1. amorphous In-Ga-Zn oxide (In:Ga:Zn = 2:1:2), In atom (bonded to 5 O; 2.68 Å from the defect) at interstitial H (charge +1; as a hydroxyl; nearest metals Zn at 2.3 Å, Ga at 2.5 Å, Zn at 2.5 Å, In at 2.7 Å and Ga at 2.9 Å): r²SCAN (remark: such values missed their lab check, which had only other elements; a learned potential made the glass) quadrupole coupling C_Q of ¹¹⁵In -156 MHz, field-gradient asymmetry η 0.79
2. a-InGaZnO (In:Ga:Zn = 2:1:3), In atom (bonded to 5 O and 1 H; to 6 O without the defect; 2.19 Å from the defect) at an O vacancy holding one H (charge -1; as H on metal; the missing O was bonded to 2 In, 1 Ga and 1 Zn; nearest metals In at 2.0 Å, In at 2.2 Å, Zn at 2.5 Å, Ga at 3.0 Å and Zn at 3.1 Å): LAK on r2SCAN geometries (remark: such values missed their lab check, which had only other elements; a learned potential made the glass; metals trap two of the electrons, and in HSE06 such forms are almost never as stable as charge +1) quadrupole coupling C_Q of ¹¹⁵In 210 MHz
3. a-InGaZnO (In:Ga:Zn = 3:2:1), In atom (bonded to 6 O at 2.04 to 2.54 Å), quenched sample no. 3, free of defects: r2SCAN with semicore states (remark: such values missed their lab check, which had only other elements; a learned potential made the glass) quadrupole coupling C_Q of ¹¹⁵In -189 MHz
4. a-InZnO (In:Zn = 5:1), In atom (bonded to 5 O and 1 H; to 6 O without the defect; 1.97 Å from the defect) at an O vacancy holding one H (charge +1; as H on metal; the missing O was bonded to 1 In and 2 Zn; nearest metals Zn at 1.8 Å, Zn at 1.9 Å, In at 2.0 Å, In at 3.2 Å and In at 3.7 Å): LAK on r2SCAN geometries (remark: such values missed their lab check, which had only other elements; a learned potential made the glass) quadrupole coupling C_Q of ¹¹⁵In -136 MHz
5. a-InGaO (In:Ga = 2:1), In atom (bonded to 5 O at 2.06 to 2.18 Å), quenched sample no. 6, free of defects: LAK on r2SCAN geometries (remark: such values missed their lab check, which had only other elements; a learned potential made the glass) quadrupole coupling C_Q of ¹¹⁵In -175 MHz
6. amorphous In2O3, In atom (bonded to 5 O; 3.20 Å from the defect) (the lower in coupling of 2 such) at interstitial H (charge -1; as H on metal; nearest metals In at 1.8 Å, In at 2.0 Å, In at 3.1 Å, In at 3.2 Å and In at 3.2 Å): r²SCAN (remark: such values missed their lab check, which had only other elements; a learned potential made the glass; usually not the lowest form at this charge; the sign means little, as η is near 1) quadrupole coupling C_Q of ¹¹⁵In -231 MHz, field-gradient asymmetry η 0.92
7. a-InGaZnO (In:Ga:Zn = 2:3:1), In atom (bonded to 6 O; 3.97 Å from the defect) at an O vacancy (charge +2; the missing O was bonded to 2 In and 2 Ga; nearest metals Ga at 2.2 Å, In at 2.4 Å, In at 2.5 Å, Ga at 3.0 Å and Ga at 3.3 Å): HSE06 on r2SCAN geometries (remark: such values missed their lab check, which had only other elements; a learned potential made the glass) quadrupole coupling C_Q of ¹¹⁵In -229 MHz
8. a-InGaO (In:Ga = 1:2), In atom (with a share of the trapped electrons; neighbours O at 2.16, 2.20, 2.22 and 2.22 Å; nearest metal In at 2.87 Å; 2.96 Å from the defect) at an O vacancy holding one H (charge -1; as H on metal; the missing O was bonded to 1 In and 2 Ga; nearest metals Ga at 1.8 Å, In at 2.1 Å, Ga at 2.4 Å, In at 3.0 Å and Ga at 3.6 Å): r²SCAN (remark: such values missed their lab check, which had only other elements; a learned potential made the glass; it may ionize in a larger cell; metals trap two of the electrons, and in HSE06 such forms are almost never as stable as charge +1) quadrupole coupling C_Q of ¹¹⁵In 210 MHz, field-gradient asymmetry η 0.38
9. a-InGaZnO (In:Ga:Zn = 3:1:1), In atom (with a share of the trapped electrons; neighbours O at 2.09, 2.15 and 2.17 Å; nearest metal Zn at 2.60 Å; 4.52 Å from the defect) at interstitial H (charge -1; as a hydroxyl; nearest metals Zn at 2.4 Å, In at 2.6 Å, Ga at 2.6 Å, In at 2.7 Å and In at 2.9 Å): LAK on r2SCAN geometries (remark: such values missed their lab check, which had only other elements; a learned potential made the glass; metals trap two of the electrons, and in HSE06 such forms are almost never as stable as charge +1; includes a lasting rearrangement of the glass) quadrupole coupling C_Q of ¹¹⁵In -286 MHz, field-gradient asymmetry η 0.70
10. amorphous In-Ga-Zn oxide (In:Ga:Zn = 1:4:1), In atom (bonded to 5 O at 2.03 to 2.36 Å), defect-free, quenched sample 3: r2SCAN with semicore states (remark: such values missed their lab check, which had only other elements; a learned potential made the glass) quadrupole coupling C_Q of ¹¹⁵In 95 MHz
11. amorphous In-Zn oxide (In:Zn = 1:2), In atom (bonded to 6 O; 3.71 Å from the defect) at an O vacancy with two H 4.1 and 4.2 Å away (charge 0; as two H on metals; the missing O was bonded to 4 In; the metals nearest to the vacant site are In at 2.3 Å, In at 2.6 Å, In at 2.6 Å, In at 2.8 Å and Zn at 3.0 Å): LAK on r2SCAN geometries (remark: such values missed their lab check, which had only other elements; a learned potential made the glass) quadrupole coupling C_Q of ¹¹⁵In 97 MHz
12. amorphous In-Ga-Zn oxide (In:Ga:Zn = 5:1:6), In atom (bonded to 5 O; 2.18 Å from the defect) at an O vacancy (charge +2; the missing O was bonded to 2 In and 2 Zn; nearest metals In at 2.2 Å, Zn at 2.5 Å, Zn at 2.5 Å, Zn at 2.9 Å and Zn at 3.2 Å): r²SCAN (remark: such values missed their lab check, which had only other elements; a learned potential made the glass; includes a lasting rearrangement of the glass) quadrupole coupling C_Q of ¹¹⁵In 229 MHz, field-gradient asymmetry η 0.49
13. amorphous In-Ga-Zn oxide (In:Ga:Zn = 10:1:1), In atom (bonded to 6 O at 2.10 to 2.33 Å), defect-free, quenched sample 5: r2SCAN with semicore states (remark: such values missed their lab check, which had only other elements; a learned potential made the glass) quadrupole coupling C_Q of ¹¹⁵In -101 MHz
14. amorphous In-Ga oxide (In:Ga = 1:1), In atom (bonded to 5 O at 2.04 to 2.29 Å), defect-free, quenched sample 5: LAK on r2SCAN geometries (remark: such values missed their lab check, which had only other elements; a learned potential made the glass) quadrupole coupling C_Q of ¹¹⁵In 196 MHz
15. a-InGaO (In:Ga = 3:1), In atom (bonded to 5 O and 1 H; to 6 O without the defect; 2.04 Å from the defect) at interstitial H (charge -1; as H on metal; nearest metals In at 1.8 Å, In at 2.0 Å, Ga at 2.9 Å, In at 3.1 Å and In at 3.3 Å): HSE06 on r2SCAN geometries (remark: such values missed their lab check, which had only other elements; a learned potential made the glass; usually not the lowest form at this charge) quadrupole coupling C_Q of ¹¹⁵In -275 MHz
16. a-InZnO (In:Zn = 2:1), In atom (bonded to 5 O; 2.54 Å from the defect) at interstitial H (charge +1; as a hydroxyl; nearest metals In at 2.5 Å, In at 2.6 Å, Zn at 2.7 Å, In at 2.8 Å and Zn at 2.9 Å): LAK on r2SCAN geometries (remark: such values missed their lab check, which had only other elements; a learned potential made the glass) quadrupole coupling C_Q of ¹¹⁵In -49 MHz
17. amorphous In-Ga-Zn oxide (In:Ga:Zn = 1:1:4), In atom (bonded to 5 O at 2.04 to 2.25 Å), defect-free, quenched sample 6: r2SCAN with semicore states (remark: such values missed their lab check, which had only other elements; a learned potential made the glass; the sign means little, as η is near 1) quadrupole coupling C_Q of ¹¹⁵In 289 MHz
18. amorphous In-Ga-Zn oxide (In:Ga:Zn = 1:3:2), In atom (with a share of the trapped electrons; neighbours O at 2.23, 2.24, 2.25, 2.25 and 2.46 Å; nearest metal Ga at 2.57 Å; 3.62 Å from the defect) at interstitial H (charge -1; as a hydroxyl; nearest metals Ga at 2.3 Å, Zn at 2.4 Å, Zn at 2.7 Å, In at 2.8 Å and Ga at 2.8 Å): HSE06 on r2SCAN geometries (remark: such values missed their lab check, which had only other elements; a learned potential made the glass; metals trap two of the electrons, and in HSE06 such forms are almost never as stable as charge +1; includes a lasting rearrangement of the glass) quadrupole coupling C_Q of ¹¹⁵In -357 MHz, field-gradient asymmetry η 0.79
19. a-InGaZnO (In:Ga:Zn = 2:2:1), In atom (bonded to 5 O; 3.69 Å from the defect) at interstitial H (charge +1; as a hydroxyl; nearest metals In at 2.7 Å, Zn at 2.9 Å, In at 3.0 Å, Zn at 3.0 Å and In at 3.0 Å): HSE06 on r2SCAN geometries (remark: such values missed their lab check, which had only other elements; a learned potential made the glass; includes a lasting rearrangement of the glass) quadrupole coupling C_Q of ¹¹⁵In -120 MHz
20. a-InGaZnO (In:Ga:Zn = 4:1:1), In atom (bonded to 6 O; 3.02 Å from the defect) at interstitial H (charge +1; as a hydroxyl; nearest metals Ga at 2.6 Å, In at 2.6 Å, In at 2.8 Å, In at 3.0 Å and In at 3.3 Å): HSE06 on r2SCAN geometries (remark: such values missed their lab check, which had only other elements; a learned potential made the glass; the structure isn't a minimum in HSE06; includes a lasting rearrangement of the glass) quadrupole coupling C_Q of ¹¹⁵In 168 MHz